Computed values

Task: estimate the rev-vdW-DF2 result for F in place of one Al atom 2.9 Å below the Al-terminated NiAl(100) surface (F relaxes off the site).
Answer: height h of F above the top atoms of the bare surface -2.75 Å, off-site relaxation distance of fluorine 0.96 Å, d_min(F–Al) 1.90 Å, net charge on fluorine (Bader partitioning) -0.98 e and maximal displacement magnitude among host atoms 1.01 Å

Task: estimate the rev-vdW-DF2 result for F absorbed interstitially beneath the Ru/Si mixed-terminated RuSi(110) surface (CsCl-type structure) (the most weakly bound atom of an adsorbed layer of 9.6 F atoms/nm² (7 per cell), with the others left on the surface, most stable site 2.15 to 4.3 Å deep).
Answer: height h of F above the top atoms of the bare surface -2.40 Å, d_min(F–Si) 1.67 Å, shortest distance from this fluorine atom to another fluorine atom of the layer 4.39 Å and net charge on fluorine (Bader partitioning) -0.92 e